(100) stannite HgCu2SiTe4 surface in I-42m, 12.2 Å film | PBEsol | mean distance to the nearest neighbour: 2.606 Å | distance between the film's outermost nuclei: 12.25 Å | shortest distance between two atoms: 2.487 Å
(101) tetragonal Sn3Sc4Y2O2 surface in I4/mmm, 4.3 Å film | r²SCAN | mean distance to the nearest neighbour: 2.402 Å | distance between the film's outermost nuclei: 3.195 Å | shortest distance between two atoms: 2.134 Å
HfCo6Ga5 in Cmmm, (010) surface, 6.1 Å film | r²SCAN (remark: doubtful) | mean distance to the nearest neighbour: 2.502 Å | distance between the film's outermost nuclei: 4.403 Å | shortest distance between two atoms: 2.454 Å
(0001) rhombohedral Pd3IrAs8 surface in R-3, 10.4 Å film | r²SCAN | mean distance to the nearest neighbour: 2.459 Å | distance between the film's outermost nuclei: 8.831 Å | shortest distance between two atoms: 2.434 Å
(11-20) rhombohedral Bi2YLa surface in R-3m, 6.8 Å film | r²SCAN | mean distance to the nearest neighbour: 3.154 Å | distance between the film's outermost nuclei: 4.841 Å | shortest distance between two atoms: 3.078 Å
(110) tetragonal NiPt3Fe4 surface in P4/mmm, 3.8 Å film | PBEsol | mean distance to the nearest neighbour: 2.474 Å | distance between the film's outermost nuclei: 1.886 Å | shortest distance between two atoms: 2.337 Å
HfRuPdGa in I-4m2, (100) surface, 4.2 Å film | r²SCAN | mean distance to the nearest neighbour: 2.578 Å | distance between the film's outermost nuclei: 2.556 Å | shortest distance between two atoms: 2.568 Å
SrLaZn2Si2 in P-3m1, (11-20) surface, 4.2 Å film | r²SCAN | mean distance to the nearest neighbour: 2.639 Å | distance between the film's outermost nuclei: 2.137 Å | shortest distance between two atoms: 2.352 Å
ScGe2Sb3Te8 in Cm, sheet, 2 layers | r2SCAN+rVV10 | mean distance to the nearest neighbour: 2.918 Å | height between the outermost atoms: 24.70 Å | mean spacing of the layers: 13.88 Å
Zn4SSe2Te in R3m, (11-20) surface, 8.0 Å film | HSE06 | mean distance to the nearest neighbour: 2.397 Å | distance between the film's outermost nuclei: 7.100 Å | shortest distance between two atoms: 2.272 Å
ZnAl3 in P4/mmm, (110) surface, 10.0 Å film | r²SCAN | mean distance to the nearest neighbour: 2.755 Å | distance between the film's outermost nuclei: 8.133 Å | shortest distance between two atoms: 2.705 Å
(001) tetragonal Sn6Co4Y surface in I-42m, 9.3 Å film | r²SCAN | mean distance to the nearest neighbour: 2.576 Å | distance between the film's outermost nuclei: 8.915 Å | shortest distance between two atoms: 2.476 Å